First-principles data

At the DFT (LDA) level, Si₃GeN₄ (Pm, #6) shows an electron effective mass m* of 0.43 m₀. At the DFT-r2SCAN level, KNaZn2P2 (P4mm) shows an electron effective mass m* of 0.25 m₀.